Compound	System	Method	Remark	Migration barrier of the pair of substitutional Al and a vacancy on Cu sites (along [-101]) [eV]	Migration barrier of the pair of substitutional Al and a vacancy on Cu sites (along [1-21]) [eV]
Al diffusion along the coincidence interface of Cu(111) with Si-terminated 3C-SiC(111)	13:9 surface unit cells, twist angle 13.9°, in-plane strain in SiC of -1.4% and -1.4%	PBEsol	the same calculation in r2SCAN missed its lab check; an idealized interface	0.74	0.74